{"formula": "tetragonal Sr2NbO4", "sg": "No. 139", "xc": "HSEsol", "lowest optical phonon at the zone centre (negative if imaginary) [cm⁻¹]": 93.73}